- OH-terminated α-cristobalite SiO₂(101) bearing 4.9 single Si–OH groups per square nanometer, C atom (in C4H10AlO3; bonded to 2 H, C and Al; one of 2 alike) of the adsorbed product of the step O-AlEt2* + O3 → O-AlEt(CH2CH2-OOOH)* (earlier: AlEt3 monomer binds at O-H and loses Et as C2H6), coverage 0.61 per nm²: r2SCAN ΔSCF on r2SCAN+rVV10 geometries (remark: its lab check passed, but had no case like this; the product may have lower forms) core-level C 1s binding energy (from the vacuum level of the adsorbate-free surface, calibrated to one measured line) 289.14 eV
- amorphous In-Ga oxide (In:Ga = 1:1), O atom (bonded to 2 In and 1 Ga; 3.36 Å from the defect) at an O vacancy (charge +2; the missing O was bonded to 3 In and 1 Ga; nearest metals In at 2.3 Å, Ga at 2.4 Å, In at 2.6 Å, In at 2.8 Å and In at 3.8 Å): r²SCAN (remark: not checked against measurements; a learned potential made the glass; without the cell's charged background, about 0.2 eV higher per unit of positive charge; with the core hole its sign may differ) initial-state O 1s binding-energy shift (relative to its element's mean in the defect-free film) -0.30 eV, initial-state O 1s binding-energy shift (relative to the same atom without the defect) -0.13 eV
- orthorhombic TiSi (Pnma, orthorhombic), substitutional hafnium on the titanium site (HfTi): optB86b-vdW on r2SCAN geometries (remark: not checked against measurements) solution energy (against bulk Hf and bulk Ti) 0.10 eV
- diamond cubic Si (Fd-3m), Au on Si's site next to interstitial Mn, charge -1, spin 5/2, about C3v symmetry, nucleus: Au with 4 Si at 2.33 to 2.43 Å and 1 Mn at 2.52 Å, part of the defect, 2.52 Å from the atom with the most spin: HSE (remark: transition-metal guests' couplings missed their lab check; sensitive to the k-mesh) principal ¹⁹⁷Au hyperfine value (smallest in size) 0.52 MHz, principal ¹⁹⁷Au hyperfine value (middle in size) 0.52 MHz, principal ¹⁹⁷Au hyperfine value (largest in size) -1.77 MHz, core-polarization part of the isotropic ¹⁹⁷Au hyperfine coupling -0.64 MHz
- non-crystalline In–Ga–Zn oxide with [In]:[Ga]:[Zn] = 2:1:3, Zn atom (with a share of the trapped electrons; neighbours O at 2.01, 2.04 and 2.14 Å; nearest metal In at 2.67 Å; 4.14 Å from the defect) at an O vacancy holding one H (charge -1; as H on metal; the missing O was bonded to 3 In; nearest metals In at 2.1 Å, In at 2.6 Å, In at 2.6 Å, Ga at 2.6 Å and Ga at 3.1 Å): r²SCAN (remark: a learned potential made the glass; the structure isn't a minimum in HSE06; it may ionize in a larger cell; metals trap two of the electrons, and in HSE06 such forms are almost never as stable as charge +1) gain of s electrons in the atom's sphere (relative to the same atom without the defect) 0.07
- amorphous InGaZnO₄, O atom (bonded to 1 In, 1 Ga and 2 Zn; 3.17 Å from the defect) at an O vacancy with one H 4.0 Å away (charge -1; as H on metal; the missing O was bonded to 1 In, 1 Ga and 1 Zn; the metals nearest to the vacant site are Ga at 1.4 Å, In at 1.7 Å, Zn at 2.2 Å, Zn at 3.3 Å and In at 3.5 Å): LAK on r2SCAN geometries (remark: such values missed their lab check; a learned potential made the glass; metals trap two of the electrons, and in HSE06 such forms are almost never as stable as charge +1) quadrupole coupling C_Q of ¹⁷O 3.11 MHz
- Si0.5Ge0.5(100)-(2×1), with one H on each dimer atom, then modified (added HCl: 0.8 per nm²), recoil ejection of SiCl from the surface, kick along the outward normal to the group SiCl as a whole, which has 1 Si-Si and 2 Si-Ge bonds to the surface and whose Si lies 1.93 Å below the highest atom, 1.22 nm² cell at 0 K, one trajectory after a recoil of 8.763 eV: r2SCAN molecular dynamics gain in potential energy (at 10.02 fs) 0.90 eV, gain in potential energy (at 20.92 fs) 2.57 eV, gain in potential energy (at 35.04 fs) 4.36 eV, gain in potential energy (at 50.44 fs) 5.36 eV, gain in potential energy (at 70.24 fs) 6.02 eV, gain in potential energy (at 92.24 fs) 5.94 eV
- (111)-oriented CaF₂ surface, reaction Ca* + 2 F* + 2 Zn(C2H5)2(g) → Ca vacancy + Ca(C2H5)2(g) + 2 ZnF(C2H5)(g) at a top Ca atom (originally bonded to 7 F), 1.52 nm² cell: r2SCAN+rVV10 (remark: this method missed its lab check on which materials etch) overall reaction energy per atom removed 9.71 eV
- a shorted capacitor of polar (Pca21) Hf0.5Zr0.5O2 (001) between Mo(110) electrodes, 8 cation planes thick, ordered alloy, bcc Mo strained to fit the film, abrupt single-domain model, polarization counted from cubic fluorite, with V in place of all the outermost cations and 1/2 O added for each outermost cation at its top interface: LDA on r2SCAN+rVV10 geometries (remark: not checked against measurements; sensitive to spin; such voltages were far off in lab checks, mostly with the wrong sign) built-in voltage (top electron barrier minus bottom, at zero displacement field) 0.68 V
- reactant complex (RC) for In(CH₃)₃ + CH₃C(O)OH → In(CH₃C(O)O)(CH₃)₂ + CH₄ (protolysis, gas phase), singlet: ωB97M-V//ωB97X-D3(BJ) (remark: not checked against measurements) enthalpy at 298 K relative to the separated reactants -54.7 kJ/mol
- gaseous NiCl2(NCMe), name: (acetonitrile)dichloronickel: G0W0@ωB97X-D3(BJ)//ωB97X-D3(BJ) (remark: not checked against measurements) binding energy of occupied level 13 (counted from the highest, with levels of like energy grouped) 11.7 eV, binding energy of occupied level 14 (counted from the highest, with levels of like energy grouped) 13.1 eV, binding energy of occupied level 15 (counted from the highest, with levels of like energy grouped) 13.2 eV, binding energy of occupied level 16 (counted from the highest, with levels of like energy grouped) 13.3 eV, binding energy of occupied level 17 (counted from the highest, with levels of like energy grouped) 13.9 eV, binding energy of occupied level 18 (counted from the highest, with levels of like energy grouped) 14.2 eV
- GaAs (F-43m), interstitial H at the As core of the Frank partial of vacancy type, Burgers vector 1/3⟨111⟩, line along ⟨110⟩, fault plane (111), lowest core structure found, one defect per 16.0 Å of line: r²SCAN (remark: this method missed its lab check in Si; the clean core has a lower form, which was corrected for; includes the potential of a charged line, which depends on the cell) binding energy to the dislocation (positive if they attract, Fermi level 0.09 eV above the valence band) 1.40 eV, binding energy to the dislocation (positive if they attract, Fermi level 0.85 eV above the valence band) 1.71 eV